Within DFT (PBEsol), KSeO2H in P21/m (on the lattice of KSeO2F) is found to have a mean distance to the closest neighbouring atom of 1.866 Å and a mean distance between the H site and its first-shell neighbors of 1.554 Å.

Within DFT (r2SCAN), Ti3NiPd2Ge3 in Amm2 (+4.5% uniaxial strain along [100], other dimensions held) is found to have a mean distance to the closest neighbouring atom of 2.505 Å, a shortest Pd nearest-neighbour distance of 2.490 Å and a maximum distance from Pd to its first-shell neighbors of 3.111 Å.

TiOs2Sn in Fm-3m (on the lattice of TiOs2Ge) was studied in DFT (r2SCAN), where its mean distance to the closest neighbouring atom equals 2.635 Å and its mean bond length between the Sn site and its 8 nearest neighbours equals 2.635 Å.

FePt2Hg in P4/mmm (on the lattice of FePt2Zn) was studied in DFT (r2SCAN), where its mean distance to the closest neighbouring atom equals 2.606 Å and its mean bond length between the Hg site and its 12 nearest neighbours equals 2.804 Å.

Within DFT (r2SCAN), hcp Ir (+3.6% biaxial strain in the (11-20) plane, other dimensions held) is found to have a mean distance to the closest neighbouring atom of 2.730 Å, a shortest Ir nearest-neighbour distance of 2.730 Å and a maximum distance from Ir to its first-shell neighbors of 2.811 Å.

In4P3Sb in R3m (on the lattice of In4P3As) was studied in DFT (r2SCAN), where its mean distance to the closest neighbouring atom equals 2.541 Å and its mean bond length between the Sb site and its 4 nearest neighbours equals 2.709 Å.

HfSnS4 in P3m1 (+4.5% uniaxial strain along [1-100], other dimensions held) was studied in HSE06+D3, where its mean distance to the closest neighbouring atom equals 2.548 Å, its shortest S nearest-neighbour distance equals 2.542 Å and its maximum distance from S to its first-shell neighbors equals 2.620 Å.

Within DFT (r2SCAN), K2ScSbTe3S in Pm (+2.4% uniaxial strain along [001], other dimensions held) is found to have a mean distance to the closest neighbouring atom of 2.969 Å, a shortest Sb nearest-neighbour distance of 2.897 Å and a maximum distance from Sb to its first-shell neighbors of 3.256 Å.

Cu2CdSiO4 in C2/m (on the lattice of Cu2ZnSiO4) was studied in DFT (r2SCAN), where its mean distance to the closest neighbouring atom equals 1.814 Å and its mean bond length between the Cd site and its 6 nearest neighbours equals 2.159 Å.

Within DFT (r2SCAN), Nb4Ni4SiGe3 in I4mm (+1.5% uniaxial strain along [110], other dimensions held) is found to have a mean distance to the closest neighbouring atom of 2.444 Å, a shortest Ge nearest-neighbour distance of 2.363 Å and a maximum distance from Ge to its first-shell neighbors of 2.709 Å.

Rb2TlInBr4 in P2/m (on the lattice of K2TlInBr4) was studied in DFT (r2SCAN), where its mean distance to the closest neighbouring atom equals 3.304 Å and its mean bond length between the Rb site and its 6 nearest neighbours equals 3.354 Å.

Within DFT (r2SCAN), Hg4SeTe3 in P3m1 (on the lattice of Hg4STe3) is found to have a mean distance to the closest neighbouring atom of 2.758 Å and a mean bond length between the Se site and its 4 nearest neighbours of 2.709 Å.

ZrSnPtS6 in P3m1 (+0.75% shear strain between [1-100] and [0001]) was studied in r2SCAN+D3(BJ), where its mean distance to the closest neighbouring atom equals 2.504 Å, its shortest Pt nearest-neighbour distance equals 2.403 Å and its maximum distance from Pt to its first-shell neighbors equals 2.405 Å.

Within r2SCAN+D3(BJ), Al2NP in R3m (-3.6% biaxial strain in the (0001) plane, other dimensions held) is found to have a mean distance to the closest neighbouring atom of 1.982 Å, a shortest P nearest-neighbour distance of 2.202 Å and a maximum distance from P to its first-shell neighbors of 2.292 Å.

HfTiPd2W2 in Imm2 (+2.25% uniaxial strain along [010], other dimensions held) was studied in DFT (r2SCAN), where its mean distance to the closest neighbouring atom equals 2.702 Å, its shortest Hf nearest-neighbour distance equals 3.032 Å and its maximum distance from Hf to its first-shell neighbors equals 3.294 Å.

Within DFT (r2SCAN), LaAuGa3 in I4mm (on the lattice of LaNiGa3) is found to have a mean distance to the closest neighbouring atom of 2.613 Å and a mean bond length between the Au site and its 5 nearest neighbours of 2.487 Å.

Ti2W3 in R-3m (+3% biaxial strain in the (0001) plane, other dimensions held) was studied in DFT (r2SCAN), where its mean distance to the closest neighbouring atom equals 2.717 Å, its shortest W nearest-neighbour distance equals 2.639 Å and its maximum distance from W to its first-shell neighbors equals 2.837 Å.

Pt2CdCu in P4mm (on the lattice of Pt2AuCu) was studied in DFT (r2SCAN), where its mean distance to the closest neighbouring atom equals 2.686 Å and its mean bond length between the Cd site and its 12 nearest neighbours equals 2.792 Å.

Within DFT (r2SCAN), YAu2Si2 in I4/mmm (on the lattice of YFe2Si2) is found to have a mean distance to the closest neighbouring atom of 2.384 Å and a mean bond length between the Au site and its 4 nearest neighbours of 2.372 Å.

InSbO4 in Cmcm (on the lattice of InAsO4) was studied in hybrid DFT (HSE06), where its mean distance to the closest neighbouring atom equals 1.893 Å and its mean bond length between the Sb site and its 4 nearest neighbours equals 1.860 Å.

SrCa3Te2S2 in Cmmm (+1.5% biaxial strain in the (001) plane, other dimensions held) was studied in DFT (r2SCAN), where its mean distance to the closest neighbouring atom equals 3.076 Å, its shortest Sr nearest-neighbour distance equals 3.134 Å and its maximum distance from Sr to its first-shell neighbors equals 3.218 Å.

Sr4MgTe5 in R-3m (on the lattice of Ca4MgTe5) was studied in DFT (r2SCAN), where its mean distance to the closest neighbouring atom equals 3.126 Å and its mean bond length between the Sr site and its 6 nearest neighbours equals 3.196 Å.

TiCu2Al in Fm-3m (+1.6% biaxial strain in the (001) plane, other dimensions held) was studied in DFT (r2SCAN), where its mean distance to the closest neighbouring atom equals 2.617 Å, its shortest Ti nearest-neighbour distance equals 2.617 Å and its maximum distance from Ti to its first-shell neighbors equals 2.617 Å.

LiH2I in P21/m was studied in r2SCAN+D3(BJ) (remark: doubtful), where its mean distance to the closest neighbouring atom equals 1.710 Å, its c-axis length equals 9.023 Å and its mean bond length between the Li site and its 2 nearest neighbours equals 2.500 Å.